Mg3Cd2HgSe6 (P3m1) / DFT (LDA) / hole mass (harmonic mean over directions): 0.203 m_e